Task: estimate the r²SCAN+SOC result for Ti4GaSn (space group P-6m2, no. 187).
Answer: density of states within about 0.4 eV of the Fermi level 0.881 states/eV per atom

Task: estimate the HSE06 result for L12 Pt3In.
Answer: density of states within about 0.4 eV of the Fermi level 0.544 states/eV per atom

Task: estimate the LDA result for a neutral N interstitial in V2Pd (space group Fd-3m) (24-atom cell).
Answer: density of states within about 0.4 eV of the Fermi level 0.938 states/eV per atom

Task: estimate the LDA result for the Mg_Zr defect in zirconium monosulfide (ZrS) (space group P4/nmm, no. 129) (12.5% Mg).
Answer: density of states within about 0.4 eV of the Fermi level 0.558 states/eV per atom

Q: What does r2SCAN give for the neutral V_Ga defect (site 2 of 3) in Y2RuIr3Ga4 (space group P-4m2, no. 115) (30-atom cell)?
A: The density of states within about 0.4 eV of the Fermi level is 0.527 states/eV per atom.

Task: estimate the PBEsol result for V3Cr3W2 (space group R-3m, no. 166).
Answer: density of states within about 0.4 eV of the Fermi level 0.779 states/eV per atom and energy of mixing from V3W5 and V3Cr5 in the Im-3m structure 45.89 meV/atom

Task: estimate the r²SCAN+rVV10 result for TiMoS2Te2 (space group P-6m2, no. 187).
Answer: density of states within about 0.4 eV of the Fermi level 0.595 states/eV per atom, spin polarisation near the Fermi level 12.58 % and largest spin moment on one atom 0.168 μB

Q: What does HSE06 give for HfTiSi (space group P31m)?
A: The density of states within about 0.4 eV of the Fermi level is 0.403 states/eV per atom.